According to r2SCAN with spin–orbit coupling, electrons in the conduction band of Cu$_{2}$HgSiSe$_{4}$ [I$\bar{4}$2m] (remark: The undoped crystal's own electrons and holes change the coefficient by 10 μV/K or more up to 10¹⁸ per cm³ at 600 K and up to 10¹⁹ at 900 K, and the second set's often at heavier doping and lower temperature too. Those values hang on the gap, and on giving electrons and holes the same relaxation time. r2SCAN usually makes a gap too narrow. HSE06 gives these bands a gap of 0.88 eV) has a Seebeck coefficient at 900 K (doping 1e+18 per cm³) of -114 μV/K, a Seebeck coefficient at 900 K (doping 1e+19 per cm³) of -148 μV/K and a Seebeck coefficient at 900 K (doping 1e+20 per cm³) of -136 μV/K.
According to r2SCAN+rVV10, AgSe$_{2}$O$_{5}$ [C2/c] (remark: without LO-TO splitting) has a highest zone-center phonon frequency of 834 cm⁻¹.